First-principles data

LAK run on MnP-type PdSn, (010) plane strained biaxially by +1%, remaining dimensions unchanged finished: density of states within about 0.2 eV of the Fermi level = 0.223 states/eV per atom
DFT-LDA run on Hf2TiSe6 (P-3m1) (remark: doubtful) finished: density of states within about 0.2 eV of the Fermi level = 0.179 states/eV per atom
WC run on ordered SnS0.5Se0.5 (P3m1) finished: density of states within about 0.2 eV of the Fermi level = 0.125 states/eV per atom
GFN1-xTB (tight binding) run on Si3C2 (Cm), -1.6% strain applied along the [010] axis finished: density of states within about 0.2 eV of the Fermi level = 0.211 states/eV per atom, energy relative to the unstrained cell = 1.610 meV/atom, uniaxial stress, positive in tension = -2.261 GPa
DFT-LDA run on Mn2FeCo (Pmmm), (001) biaxial strain, ε = +0.5% (remark: doubtful) finished: density of states within about 0.2 eV of the Fermi level = 1.464 states/eV per atom
AM05+U run on barium ferroniobate (P4/mmm), +2.4% strain applied along the [001] axis (remark: not the ground state) finished: density of states within about 0.2 eV of the Fermi level = 0.043 states/eV per atom, spin polarisation near the Fermi level = 29.62 %, largest spin moment on one atom = 4.250 μB
PW91 run on AuCu3-type YIn3 (Pm-3m) finished: density of states within about 0.2 eV of the Fermi level = 0.458 states/eV per atom
LAK run on Ti2CN (P4/mmm), external pressure of 2 GPa finished: density of states within about 0.2 eV of the Fermi level = 0.307 states/eV per atom, mean Fermi velocity = 6.273 10⁵ m/s
GGA-PBEsol run on ScTaAlAs (Pmmn) finished: density of states within about 0.2 eV of the Fermi level = 0.391 states/eV per atom
GFN1-xTB (tight binding) run on R8 germanium, (0001) biaxial strain, ε = +1% finished: density of states within about 0.2 eV of the Fermi level = 0.092 states/eV per atom, energy relative to the unstrained cell = 1.736 meV/atom, mean in-plane stress, positive in tension = 1.197 GPa
WC run on tetragonal TaRu, +1.2% strain applied along the [100] axis finished: density of states within about 0.2 eV of the Fermi level = 1.002 states/eV per atom, mean Fermi velocity = 4.822 10⁵ m/s, energy relative to the unstrained cell = 1.571 meV/atom, uniaxial stress, positive in tension = 2.371 GPa
DFT-LDA run on Co3Cu (Cmmm) finished: density of states within about 0.2 eV of the Fermi level = 1.156 states/eV per atom, spin polarisation near the Fermi level = -67.68 %, largest spin moment on one atom = 1.558 μB
LAK run on TaNbCN (P3m1) finished: density of states within about 0.2 eV of the Fermi level = 0.533 states/eV per atom, mean Fermi velocity = 4.018 10⁵ m/s
RPBE run on ordered PdGe0.5Si0.5 (P21/m), ε = +2.25% along [010], all other strain components zero finished: density of states within about 0.2 eV of the Fermi level = 0.284 states/eV per atom
GGA-PBE run on NaMoN3 (Pm-3m) (remark: doubtful) finished: density of states within about 0.2 eV of the Fermi level = 0.633 states/eV per atom
MS2 run on Ti3ScN (Pm-3m), external pressure of 1.5 GPa finished: density of states within about 0.2 eV of the Fermi level = 1.097 states/eV per atom
GGA-PBEsol run on Fe2Co3Pt3 (P-4m2) finished: density of states within about 0.2 eV of the Fermi level = 0.837 states/eV per atom, spin polarisation near the Fermi level = -53.20 %, largest spin moment on one atom = 3.013 μB
DFT-LDA run on Ta2TiCN2 (Amm2) finished: density of states within about 0.2 eV of the Fermi level = 0.480 states/eV per atom
LAK run on AuCuSn2 (P-3m1), +3% uniaxial strain along [0001] finished: density of states within about 0.2 eV of the Fermi level = 0.302 states/eV per atom, mean Fermi velocity = 11.81 10⁵ m/s
GGA-PBE run on Ti2CO (R-3m), (11-20) biaxial strain, ε = -2% finished: density of states within about 0.2 eV of the Fermi level = 0.409 states/eV per atom, energy relative to the unstrained cell = 11.92 meV/atom, mean in-plane stress, positive in tension = -9.909 GPa
GGA-PBEsol run on SiGa (I-4m2) finished: density of states within about 0.2 eV of the Fermi level = 0.426 states/eV per atom, mean Fermi velocity = 11.73 10⁵ m/s
DFT-LDA run on NiAs-type PtSb (P63/mmc), (0001) biaxial strain, ε = +2% finished: density of states within about 0.2 eV of the Fermi level = 0.463 states/eV per atom, mean Fermi velocity = 7.856 10⁵ m/s
DFT-LDA run on β-titanium finished: density of states within about 0.2 eV of the Fermi level = 2.024 states/eV per atom, mean Fermi velocity = 3.295 10⁵ m/s, elastic constant C11 = 108.2 GPa, elastic constant C12 = 125.1 GPa, elastic constant C44 = 33.77 GPa
optB88-vdW run on Fe2MnPd3Ni2 (Pmmm) (remark: not the ground state) finished: density of states within about 0.2 eV of the Fermi level = 0.908 states/eV per atom, spin polarisation near the Fermi level = -7.89 %, largest spin moment on one atom = 2.831 μB